Crystal & Symmetry & Method & net magnetic moment μ [μB per atom] \\
\hline
Tl3SbS4 & P-1 & GGA-PBE & 0.00 \\